Calculated properties

PBE+D3(BJ) gives ordered Sn0.5Ge0.5SSe in No. 11 a mean distance from Sn to its 6 nearest neighbours of 2.632 Å. PBE predicts that Zr2SnPtS8 in No. 12 has a mean distance from Sn to its 6 nearest neighbours of 2.607 Å and a mean distance from Pt to its 6 nearest neighbours of 2.436 Å.